Simulation summary

A15 V3Ni, lead replacing vanadium (Pb_V), 1 in 24 | DFT-r2SCAN | density of states within about 0.4 eV of the Fermi energy: 1.169 states/eV per atom